First-principles data

formula  symmetry  theory  computed electronic band gap [eV]
Li3GeBO5  Pna21  r2SCAN meta-GGA  5.49